compound; space group; functional; result
Na₂Cr₂VTe₆; #12; r2SCAN+rVV10; "main component V_zz of the EFG tensor at Na -0.25 ×10²¹ V/m²; (V_xx − V_yy)/V_zz at the Na site 0.13; Na quadrupolar coupling constant C_Q (absolute value) 0.622 MHz; highest-frequency Na NQR line 0.312 MHz; main component V_zz of the EFG tensor at Cr -0.72 ×10²¹ V/m²; (V_xx − V_yy)/V_zz at the Cr site 0.35"
La₆GeP₂Te₃; #12; r2SCAN+rVV10; "main component V_zz of the EFG tensor at Ge 1.04 ×10²¹ V/m²; (V_xx − V_yy)/V_zz at the Ge site 0.62; Ge quadrupolar coupling constant C_Q (absolute value) 4.93 MHz; highest-frequency Ge NQR line 0.796 MHz; main component V_zz of the EFG tensor at P 0.42 ×10²¹ V/m²; (V_xx − V_yy)/V_zz at the P site 0.59"
Ba₂BiAt; #166; r2SCAN+rVV10; "main component V_zz of the EFG tensor at Ba 3.71 ×10²¹ V/m²; (V_xx − V_yy)/V_zz at the Ba site 0.00; Ba quadrupolar coupling constant C_Q (absolute value) 21.2 MHz; highest-frequency Ba NQR line 10.6 MHz; main component V_zz of the EFG tensor at Bi 11.0 ×10²¹ V/m²; (V_xx − V_yy)/V_zz at the Bi site 0.00"
Rb₂NpO₂Br₄; #12; r2SCAN+U; "main component V_zz of the EFG tensor at Rb -0.36 ×10²¹ V/m²; (V_xx − V_yy)/V_zz at the Rb site 0.74; Rb quadrupolar coupling constant C_Q (absolute value) 1.16 MHz; highest-frequency Rb NQR line 0.632 MHz; main component V_zz of the EFG tensor at O 1.47 ×10²¹ V/m²; (V_xx − V_yy)/V_zz at the O site 0.07"
La₂MgRh₃Ge₄; #115; r2SCAN; "main component V_zz of the EFG tensor at La 5.72 ×10²¹ V/m²; (V_xx − V_yy)/V_zz at the La site 0.43; La quadrupolar coupling constant C_Q (absolute value) 28.5 MHz; highest-frequency La NQR line 5.99 MHz; main component V_zz of the EFG tensor at Mg 0.19 ×10²¹ V/m²; (V_xx − V_yy)/V_zz at the Mg site 0.00"
Hf₄NiAuP₂; #6; r2SCAN; "main component V_zz of the EFG tensor at Ni -3.31 ×10²¹ V/m²; (V_xx − V_yy)/V_zz at the Ni site 0.04; Ni quadrupolar coupling constant C_Q (absolute value) 13.0 MHz; highest-frequency Ni NQR line 6.48 MHz"
ordered Mg₀.₂₅Hg₀.₅Cd₀.₂₅Te; #121; r2SCAN+rVV10; "main component V_zz of the EFG tensor at Te -15.8 ×10²¹ V/m²; (V_xx − V_yy)/V_zz at the Te site 0.62"
YMnTeO₆; #15; r2SCAN+U; "main component V_zz of the EFG tensor at Te 6.58 ×10²¹ V/m²; (V_xx − V_yy)/V_zz at the Te site 0.10"